Simulation summary

trigonal Sn2Ta2S7Se [P3m1]; r²SCAN; computed band-gap energy 0.0 eV
triclinic C16H22Br6F2Sb2Sn [P-1]; HSE06+D3(BJ); lowest zone-centre optic mode frequency (negative when imaginary) 24.93 1/cm